Simulation summary

PET-OMat-S (machine-learned potential) run on monoclinic Ag₄PtTi₇ [C2/m, no. 12] finished: polycrystalline shear modulus in the Voigt-Reuss-Hill approximation = 32.08 GPa, VRH Young's modulus = 87.62 GPa, highest Gamma-point phonon wavenumber of the calculated cell = 240.4 cm-1, Poisson's ratio (Voigt–Reuss–Hill average) = 0.365, longitudinal sound velocity v_l (polycrystalline) = 4.382 km s⁻¹, polycrystalline transverse sound velocity = 2.017 km s⁻¹
HSE12+SOC run on YNbN2O [Pmc21] finished: polycrystalline shear modulus in the Voigt-Reuss-Hill approximation = 73.85 GPa, VRH Young's modulus = 195.4 GPa, Poisson's ratio (Voigt–Reuss–Hill average) = 0.323, longitudinal sound velocity v_l (polycrystalline) = 6.954 km s⁻¹, polycrystalline transverse sound velocity = 3.557 km s⁻¹, Debye temperature from elastic wave velocities = 506.5 K